Calculated properties

compound & symmetry & method & remark & magnetic moment [μ_B/atom] \\
\hline
Fe$_{2}$RhAu & C2/m & optB86b-vdW & - & 1.7 \\
Y3Co2Ga & P4/mmm & r²SCAN+rVV10 & doubtful & 0.2 \\
FeO & P4$_{2}$/mmc & MS-B86bl & not the ground state & 0.9 \\
MnIr$_{3}$Al$_{2}$ & P-3m1 & HSE & - & 0.7 \\